Calculated properties

Sr4CdInSi2 (Pmm2), 1 + 1 superlattice by r2SCAN → reflectance at 589 nm 43.80 %, refractive index at 589 nm 2.854, extinction coefficient at 589 nm 2.336, refractive index at 193 nm 0.997, extinction coefficient at 193 nm 1.571
InAl2NAs2 (P3m1) by revTPSS → reflectance at 589 nm 29.15 %, refractive index at 589 nm 3.292, extinction coefficient at 589 nm 0.405, refractive index at 193 nm 1.698, extinction coefficient at 193 nm 2.452
VCr2 (Fd-3m, cubic) by AM05 → reflectance at 589 nm 67.37 %, refractive index at 589 nm 4.494, extinction coefficient at 589 nm 4.991, refractive index at 193 nm 1.135, extinction coefficient at 193 nm 2.455
Cd2Ti4SiC (P2/m, monoclinic), periodic 1/1 multilayer by LDA → reflectance at 589 nm 52.91 %, refractive index at 589 nm 3.020, extinction coefficient at 589 nm 3.081, refractive index at 193 nm 1.023, extinction coefficient at 193 nm 2.152
C15 NbCr2 by revTPSS → reflectance at 589 nm 65.71 %, refractive index at 589 nm 4.872, extinction coefficient at 589 nm 4.729, refractive index at 193 nm 0.890, extinction coefficient at 193 nm 2.846
Ta6AlGa (C2/m, monoclinic), periodic 2/2 multilayer by PBEsol → reflectance at 589 nm 53.05 %, refractive index at 589 nm 3.438, extinction coefficient at 589 nm 3.097, refractive index at 193 nm 1.619, extinction coefficient at 193 nm 2.240
TaNbZn4Tl2 (P4/mmm, tetragonal), periodic 1/1 multilayer by r2SCAN (remark: doubtful: the k-mesh, or the interpolation on it, may be too coarse) → reflectance at 589 nm 48.54 %, extinction coefficient at 589 nm 2.356
Hg3S2Se (Cc, monoclinic) by PBEsol → reflectance at 589 nm 33.61 %, refractive index at 589 nm 3.341, extinction coefficient at 589 nm 1.134, refractive index at 193 nm 2.182, extinction coefficient at 193 nm 1.292
Cd2OTe (I-42d) by PBEsol → reflectance at 589 nm 34.03 %, refractive index at 589 nm 3.338, extinction coefficient at 589 nm 1.192, refractive index at 193 nm 1.575, extinction coefficient at 193 nm 2.001
Mn2CoIn (F-43m, cubic) by PBEsol (remark: not the ground state) → reflectance at 589 nm 56.51 %, refractive index at 589 nm 2.651, refractive index at 193 nm 1.639, extinction coefficient at 193 nm 1.763
IrSn2 (Fm-3m, cubic) by PBEsol → reflectance at 589 nm 50.97 %, refractive index at 589 nm 2.373, extinction coefficient at 589 nm 2.825, refractive index at 193 nm 1.356, extinction coefficient at 193 nm 2.654
Al2SnBi2 (I4/mmm, tetragonal) by MS-PBEl → reflectance at 589 nm 81.36 %, refractive index at 589 nm 2.013, extinction coefficient at 589 nm 5.843, refractive index at 193 nm 0.360, extinction coefficient at 193 nm 2.083
TaTiW2 (P4/mmm, tetragonal), periodic 1/1 multilayer by r2SCAN+SOC → reflectance at 589 nm 48.23 %, refractive index at 589 nm 2.665, extinction coefficient at 589 nm 2.676, refractive index at 193 nm 1.190, extinction coefficient at 193 nm 3.155
BaSiGe (P2/m, monoclinic), periodic 1/1 multilayer by r2SCAN → reflectance at 589 nm 46.02 %, extinction coefficient at 589 nm 2.287, refractive index at 193 nm 0.879, extinction coefficient at 193 nm 2.235
Nb5V5Pd2 (Pmmm), 1 + 1 superlattice by SCAN → reflectance at 589 nm 63.93 %, refractive index at 589 nm 2.932, extinction coefficient at 589 nm 4.130, refractive index at 193 nm 0.931, extinction coefficient at 193 nm 2.620
KNbO3 (P4mm) by r2SCAN+rVV10 → reflectance at 589 nm 17.54 %, refractive index at 589 nm 2.441, extinction coefficient at 589 nm 0.000, refractive index at 193 nm 0.861, extinction coefficient at 193 nm 1.080; vs expt.: KNbO3 (amorphous): refractive index = 2.119 (barrier layer amorphised by He ion implantation, waveguide mode profiling)
HfTaSi (Pnma, orthorhombic) by r2SCAN+rVV10 → reflectance at 589 nm 50.67 %, refractive index at 589 nm 3.454, extinction coefficient at 589 nm 2.858, refractive index at 193 nm 2.008, extinction coefficient at 193 nm 2.004
Zn2VSe4 (I-4, tetragonal) by r2SCAN → reflectance at 589 nm 25.40 %, refractive index at 589 nm 3.006, extinction coefficient at 589 nm 0.266, refractive index at 193 nm 2.114, extinction coefficient at 193 nm 1.241
LaRuIrAsSi (P4mm), 1 + 1 superlattice by WC → reflectance at 589 nm 46.44 %, refractive index at 589 nm 3.459, extinction coefficient at 589 nm 2.439, refractive index at 193 nm 2.056, extinction coefficient at 193 nm 2.148
ZrPdPtSi2 (I-4m2) by BEEF-vdW → reflectance at 589 nm 51.41 %, refractive index at 589 nm 2.974, extinction coefficient at 589 nm 2.948, refractive index at 193 nm 1.830, extinction coefficient at 193 nm 2.138
TaCo4Cu (F-43m, cubic) by r2SCAN → reflectance at 589 nm 57.71 %, refractive index at 589 nm 3.174, extinction coefficient at 589 nm 3.549, refractive index at 193 nm 1.081, extinction coefficient at 193 nm 2.303
Fe2CoGe (F-43m, cubic) by LAK → reflectance at 589 nm 57.88 %, refractive index at 589 nm 2.978, extinction coefficient at 589 nm 3.530, refractive index at 193 nm 2.126, extinction coefficient at 193 nm 1.697
Mg2TiVIr2Zn2 (P-4m2, tetragonal), periodic 1/1 multilayer by SG4 → reflectance at 589 nm 58.37 %, refractive index at 589 nm 3.013, extinction coefficient at 589 nm 3.584, refractive index at 193 nm 1.348, extinction coefficient at 193 nm 2.022
MnNiS2 (P-4m2, tetragonal) by LDA → reflectance at 589 nm 42.05 %, refractive index at 589 nm 2.734, extinction coefficient at 589 nm 2.220, refractive index at 193 nm 1.710, extinction coefficient at 193 nm 1.785